First-principles data

VIrCoGe (space group P4mm) by TM => theoretical band gap 0.0 eV
PtPdSi2 (space group P4/mmm) by LDA (VWN) => theoretical band gap 0.0 eV